Q: What does AM05 give for Zr substituting for Ti in MgTiCu4 (space group F-43m) (1 in 4)?
A: The density of states within about 0.4 eV of the Fermi level is 0.644 states/eV per atom.

Task: estimate the HSE06 result for Pb replacing Al in rhombohedral AlGa4AsSb4 (space group No. 160) (1 in every 4 substituted).
Answer: density of states within about 0.4 eV of the Fermi level 0.085 states/eV per atom

Task: estimate the r²SCAN result for a neutral N interstitial in Ta5Cu4Ge4 (space group P-1) (26-atom cell).
Answer: density of states within about 0.4 eV of the Fermi level 0.323 states/eV per atom

Task: estimate the HSE06 result for Al substituting for Ge in CaLaPd4Ge2 (space group P-6m2) (1 in 8).
Answer: density of states within about 0.4 eV of the Fermi level 0.456 states/eV per atom

Q: What does r²SCAN give for Pb replacing Bi in monoclinic Y4GeBiSe2 (space group No. 10) (1 in every 4 substituted)?
A: The density of states within about 0.4 eV of the Fermi level is 0.241 states/eV per atom.

Q: What does LDA give for a neutral Sr interstitial in Sr11Ca (space group P4/mmm) (24-atom cell)?
A: The density of states within about 0.4 eV of the Fermi level is 1.284 states/eV per atom.

Task: estimate the HSE06 result for a neutral Se vacancy in tetragonal InAg2BaSe4 (space group No. 121) (supercell of 32 atoms).
Answer: density of states within about 0.4 eV of the Fermi level 0.175 states/eV per atom

Q: What does PBEsol give for Pd replacing Cu in tetragonal CuAgCo2 (space group No. 139) (1 in every 9 substituted)?
A: The density of states within about 0.4 eV of the Fermi level is 1.140 states/eV per atom, the spin polarisation near the Fermi level is -73.60 %, the net spin moment of the cell is 31.07 μB and the largest spin moment on one atom is 1.750 μB.

Task: estimate the SCAN+rVV10 result for rhombohedral PdCoO3 (space group No. 148).
Answer: density of states within about 0.4 eV of the Fermi level 0.695 states/eV per atom

Q: What does PBEsol give for Ag replacing In in cubic InCu4Au (space group No. 216) (1 in every 4 substituted)?
A: The density of states within about 0.4 eV of the Fermi level is 0.334 states/eV per atom.

Q: What does HISS give for a neutral Ag vacancy (14-fold site) in BaAg6P2 (space group P4/mmm) (36-atom cell) (remark: doubtful)?
A: The density of states within about 0.4 eV of the Fermi level is 0.172 states/eV per atom.

Q: What does rev-vdW-DF2 give for tetragonal Cu2CaSr2 (space group No. 127)?
A: The density of states within about 0.4 eV of the Fermi level is 0.631 states/eV per atom.

Task: estimate the AM05 result for tetragonal Rh2CaGe2 (space group No. 129).
Answer: density of states within about 0.4 eV of the Fermi level 0.477 states/eV per atom

Q: What does LDA give for S replacing N (site 6 of 8) in trigonal Nb3Ta4ZrN8 (space group No. 156) (with 12.5% sulfur)?
A: The density of states within about 0.4 eV of the Fermi level is 0.361 states/eV per atom.

Q: What does BEEF-vdW give for elemental ruthenium (Ru)?
A: The density of states within about 0.4 eV of the Fermi level is 0.875 states/eV per atom.

Task: estimate the PBEsol result for orthorhombic AgIrMoW (space group No. 25).
Answer: density of states within about 0.4 eV of the Fermi level 0.731 states/eV per atom